Computed values

Q: What does DFT-PBEsol give for the band of the O-H stretch of OH bonded to Si (3 modes per cell) at the reacting site before the step O-H* + SiPh(OMe)3 → O-SiPh(OMe)2* + MeOH on Q³ α-cristobalite SiO2(101) surface (4.9 SiOH nm⁻²) (1.6 nm² cell) (remark: such values missed their lab check in r2SCAN+rVV10)?
A: The harmonic wavenumber (intensity-weighted mean) is 3588 cm-1.

Task: estimate the DFT-r2SCAN result for Ti on Mg's site in MgO (Fm-3m) (in its lowest form at each charge) (remark: the supercell may bias an open shell's anisotropy; not checked against measurements).
Answer: slope of the formation energy with tensile biaxial strain in the (001) plane (charge +1, Fermi level at the valence band top, minimum over orientations) -55 meV/%, slope of the formation energy with tensile biaxial strain in the (001) plane (charge +1, Fermi level at the valence band top, maximum over orientations) -22 meV/%, slope of the formation energy with tensile strain under uniaxial stress along [110] (charge +1, Fermi level at the valence band top, minimum over orientations) -26 meV/% and slope of the formation energy with tensile strain under uniaxial stress along [110] (charge +1, Fermi level at the valence band top, maximum over orientations) -11 meV/%

Task: estimate the r²SCAN+rVV10 result for H2S adsorbed on a clean 4H-SiC (11-20) slab (coverage 0.93 per nm², reacted: split into SH (on Si) and H (on C), 1 S-H bond opened) (remark: this method missed its lab check; other products may be lower).
Answer: reactive adsorption energy from the gas (negative if exothermic) -3.09 eV

Q: What does r²SCAN+rVV10 give for the reaction O-H* + HfCp(NMe2)3 → O-Hf(NMe2)3* + CpH (HfCp(NMe2)3 = (cyclopentadienyl)tris(dimethylamido)hafnium) on a-HfO2 (6.7 OH/nm²) (1.19 nm² cell) (remark: crowded by its periodic images; one patch of a glass that a learned potential made; other bonds change too)?
A: The H-C distance at the transition state (a bond that the reaction forms) is 1.30 Å, the Hf-O distance at the transition state (a bond that the reaction forms) is 1.91 Å, the O-H distance at the transition state (a bond that the reaction breaks) is 1.34 Å and the lower bound on the transition state's imaginary frequency is 703 cm-1.

Task: estimate the ωB97M-V//ωB97X-D3(BJ) result for OsOCl → OsCl + O (gas phase) (remark: not checked against measurements).
Answer: bond dissociation energy at 0 K 5.84 eV

Task: estimate the r²SCAN+rVV10 result for S-covered NiAl(110) at a coverage of 13.0 S atoms/nm², starting from the clean surface (0.92 nm² cell) (remark: a rebuilt layer, which a real surface needn't reach; from a provisional projection).
Answer: mean ICOHP of the intact back bonds to Al before the modification (surface Ni bonded to 2 S of the added atoms) -1.52 eV and mean ICOHP of the intact back bonds to Al after the modification (surface Ni bonded to 2 S of the added atoms) -1.35 eV

Q: What does DFT-r2SCAN give for a free-standing 0.67 nm thick (110) film of W (Im-3m) (3 atomic layers, with 7 Cl atoms/nm² adsorbed in an ordered layer on the top face, 300 K, current along [001]) (remark: not checked against measurements; the adsorbed atoms are so close that they probably repel and overlap)?
A: The ballistic conductance per width (Fermi level shifted by -0.2 eV) is 7.84 G₀/nm, the ballistic conductance per width (Fermi level shifted by -0.1 eV) is 7.87 G₀/nm, the ballistic conductance per width (Fermi level shifted by +0.1 eV) is 8.21 G₀/nm and the ballistic conductance per width (Fermi level shifted by +0.2 eV) is 7.90 G₀/nm.

Task: estimate the HSE06 on r²SCAN geometries result for an O atom (bonded to 3 In and 1 Zn; 2.69 Å from the defect) at an O vacancy holding two H (charge +2; as one H on metal and a hydroxyl; the missing O was bonded to 3 In and 1 Ga; nearest metals Ga at 1.8 Å, In at 2.3 Å, In at 2.3 Å, In at 2.3 Å and In at 3.5 Å) in amorphous mixed oxide of indium, gallium and zinc in the atomic proportions 5:1:3 (remark: such values missed their lab check; a learned potential made the glass).
Answer: quadrupole coupling C_Q of ¹⁷O 2.93 MHz

Task: estimate the scalar-relativistic PBE0 result for an isolated neutral K–Mn atom pair (lowest electronic state found, classical scattering by the repulsive part of the potential, by centre-of-mass energy) (remark: not checked against measurements).
Answer: momentum-transfer cross section (at 100 eV) 3.18 Å², momentum-transfer cross section (at 300 eV) 1.83 Å², momentum-transfer cross section (at 1000 eV) 0.960 Å² and momentum-transfer cross section (at 3000 eV) 0.453 Å²

Q: What does LAK on r²SCAN geometries give for a Ga atom (bonded to 4 O; 3.22 Å from the defect) at interstitial H (charge -1; as a hydroxyl; nearest metals Zn at 2.5 Å, Zn at 2.6 Å, Ga at 2.7 Å, Zn at 2.8 Å and Ga at 3.2 Å) in amorphous InGaZnO4 (cooled at 3 K/ps) (remark: such values missed their lab check; a learned potential made the glass; metals trap two of the electrons, and in HSE06 such forms are almost never as stable as charge +1; includes a lasting rearrangement of the glass; the sign means little, as η is near 1)?
A: The quadrupole coupling C_Q of ⁷¹Ga is 8.2 MHz.

Task: estimate the r²SCAN+rVV10 result for the reaction Si-C + NH3 → Si-NH2 + H-C of one molecule with one Si-C bond in hydrogen-free silicon oxycarbide glass with 9 atomic percent carbon (simulated as Si42C10O64) (at one 1.96 Å bond picked for a low product, with the attacked Si bonded to 3 O and 1 C, and the leaving C to 4 Si at angles of 105°, 106° and 127° to the bond) (remark: the glass is a bond-switching model).
Answer: zero-point correction to the reaction energy (from the free gas and the empty glass) 0.11 eV

Task: estimate the DFT-PBEsol result for magnesium and silicon co-doped zinc blende AlN, 12.5 at.% Mg and 12.5 at.% Si on the cation sublattice (stress-free, one quasi-random Al36Mg6Si6N48 cell) (remark: not checked against measurements).
Answer: lattice constant a 4.386 Å

Task: estimate the DD-r²SCAN result for a substitutional Si impurity at the As site in zincblende gallium arsenide (F-43m) (in its lowest form at each charge).
Answer: relaxation volume (charge -1, Fermi level at the valence band top) -0.7 Å³, relaxation volume (charge -1, Fermi level at the conduction band bottom) -19.0 Å³, slope of the formation energy with tensile biaxial strain in the (001) plane (charge -1, Fermi level at the valence band top) 4 meV/% and slope of the formation energy with tensile strain under uniaxial stress along [110] (charge -1, Fermi level at the valence band top) 2 meV/%

Q: What does r²SCAN-D4//ωB97X-D3(BJ) give for the gas-phase ion-pair formation e⁻ + TiCpF3 → TiCpF2⁺ + F⁻ + e⁻ (remark: not checked against measurements)?
A: The thermochemical threshold energy at 0 K is 9.85 eV.

Task: estimate the r²SCAN+rVV10//rev-vdW-DF2 result for loss of one Cl atom from adsorbed SiClF3 to the surface, forming SiF3* and Cl*, on Si-terminated TiSi2 (C54) (111) (remark: the same calculation in rev-vdW-DF2 missed its lab check).
Answer: activation barrier from the adsorbed reactant 0.81 eV and energy of the transition state relative to the gas-phase reactant 0.53 eV

Q: What does r²SCAN+rVV10 give for a top Zn atom (originally bonded to 5 F) carrying 2 OCH3 (the surface has 2 F fewer) on ZnF2(110) (1.65 nm² cell)?
A: The Bader charge of the Zn atom is 1.45 e, the total Bader charge of the ligands is -1.23 e, the outward displacement of the Zn atom is 0.04 Å, the length of the Zn atom's shortest bond to the surface is 1.97 Å and the number of the Zn atom's remaining bonds to the surface is 3.

Task: estimate the r²SCAN on r²SCAN+rVV10 geometries result for reacted acetylacetone (enol) (split into C5H7O2 (on Mo) and H (on Mo)) on Mo(110) with half a monolayer of O adsorbed at three-fold hollows in a (2×1) pattern (coverage 0.89 per nm²) (remark: other products may be lower).
Answer: work function with the adsorbate 3.80 eV

Task: estimate the LC-ωPBE-D3(BJ)/SMD//B3LYP-D4 with no outer waters result for the aqueous conversion of [Cu(CHN4)(H2O)4]⁺ (square pyramidal, doublet, ligand bound by 1 ring N) to [Cu(CHN4)(H2O)5]⁺ (octahedral, doublet, ligand bound by 1 ring N) (balanced by liquid water; ligand, in any protonation state: tetrazolate) (remark: not checked against measurements).
Answer: standard Gibbs energy change at 25 °C 8.7 kJ/mol

Q: What does PBE0-D3(BJ) give for gaseous AlH3(NHMe2)?
A: The Al-H distance (centre to ligand) is 1.605 Å, the Al-N distance (centre to ligand) is 2.043 Å, the intrinsic atomic orbital charge on the central Al is 0.52 e and the Bader charge on the central Al is 2.27 e.

Task: estimate the LC-ωPBE-D3(BJ)/SMD//B3LYP-D4 result for the aqueous cleavage of the Si-N bond of Si(NH2)2-NH in the ring Si(NH2)2NH(SiH2NH) (a cluster model of silicon nitride) by HF with H3O⁺ (3 further explicit waters, etchant at 1 mol/L, its parts already together, associative path) (remark: this method missed its lab check; ωB97M-V's Si-N barriers are far below those from measured etch rates).
Answer: Gibbs energy barrier at 25 °C (largest rise from the reactants or any minimum reached first) 14.7 kJ/mol and log10 of the Eyring rate per bond in s⁻¹ (25 °C, 1 mol/L of preassociated etchant) 10.2

Task: estimate the LC-ωPBE-D3(BJ)/SMD//B3LYP-D4 with no outer waters and a literature proton hydration energy result for the loss of H⁺ from [Cd(C3H4N2)(H2O)5]²⁺ to form [Cd(C3H3N2)(H2O)5]⁺ in aqueous solution (ligand, in any protonation state: pyrazole) (remark: the same calculation in ωB97M-V/SMD missed its lab check; the method's mean absolute error on like measurements is 4.1 log units).
Answer: pKa at 25 °C 11.5

Task: estimate the r²SCAN + T-matrix and Boltzmann transport result for a substitutional P impurity at the Ge site in zincblende Ge0.5Si0.5 (ordered model, charge +1, no free-carrier scattering, 1e20 defects/cm³) (remark: this method missed its lab check on dopants that give free carriers; the real, disordered material conducts heat much less well).
Answer: mean phonon-defect scattering rate from the mass change alone (0.5 THz) 0.0031 ns⁻¹, mean phonon-defect scattering rate from the mass change alone (1 THz) 0.051 ns⁻¹, mean phonon-defect scattering rate from the mass change alone (1.5 THz) 0.27 ns⁻¹, mean phonon-defect scattering rate from the mass change alone (2 THz) 0.98 ns⁻¹, mean phonon-defect scattering rate from the mass change alone (3 THz) 9.5 ns⁻¹ and mean phonon-defect scattering rate from the mass change alone (4 THz) 37 ns⁻¹

Task: estimate the HSE06 ΔSCF on r²SCAN geometries result for an O atom (of a hydroxyl; neighbours Ga at 1.89 Å (which has 4 O), Ga at 1.95 Å (5 O); H at 0.974 Å; 0.97 Å from the defect) at interstitial H (charge -1; as a hydroxyl; nearest metals Ga at 2.5 Å, Ga at 2.5 Å, Ga at 2.6 Å, Ga at 2.7 Å and Ga at 2.7 Å) in amorphous Ga2O3 (a-Ga2O3) (remark: a learned potential made the glass; metals trap two of the electrons, and in HSE06 such forms are almost never as stable as charge +1; includes a lasting rearrangement of the glass; without the cell's charged background, about 0.2 eV higher per unit of positive charge).
Answer: core-level O 1s binding-energy shift (relative to its element's mean in the defect-free film) 1.95 eV

Task: estimate the rev-vdW-DF2 on r²SCAN+rVV10 geometries result for the reaction Si-O + HCl → Si-Cl + H-O of one molecule with one Si-O bond in methyl-terminated OSG (SiCOH) with Me/Si = 1.0 (Si22C22O33H66 cell) (at one 1.65 Å bond picked for a low product, with the attacked Si bonded to 3 O and 1 C, and the leaving O to 2 Si at an angle of 128° to the bond) (remark: not checked against measurements; the glass is a bond-switching model).
Answer: energy of the molecule beside the bond before it reacts (relative to the free gas and the empty glass) -0.17 eV